| compound | case | theory | remark | result |
|---|---|---|---|---|
| freestanding (101)-oriented HfO2 thin film 8 cation layers thick, cut from the ferroelectric orthorhombic Pca2_1 phase | 1 by 2 cell, polar axis c, positive face takes up 1 OH⁻ and negative face an equal number of H⁺ per 73 Å² cell | r2SCAN+rVV10 | not checked against measurements; sensitive to the arrangement of H | vacuum level difference between the polar faces (positive minus negative) -0.93 eV; Δ(E_vac − E_VBM) relative to the bare film (bulk VBM, mean of the two faces) -0.14 eV |
| freestanding (001)-oriented Hf0.5Zr0.5O2 thin film 8 cation layers thick, cut from the ferroelectric orthorhombic Pca2_1 phase | spontaneous polarization along c, Hf/Zr/Hf/Zr plane sequence, 1 OH⁻/26 Å² added to the + face, 1 H⁺/26 Å² to the − face | PBEsol on r2SCAN+rVV10 geometries | not checked against measurements; sensitive to the arrangement of H | vacuum level difference between the polar faces (positive minus negative) 0.27 eV |